crystal & space group & system & theory & substitution energy [eV] \\
\hline
In2Al3P2As3 & Cm & Te substituting for P (next to 4 Al), 1 in 6 & r2SCAN & 1.35 \\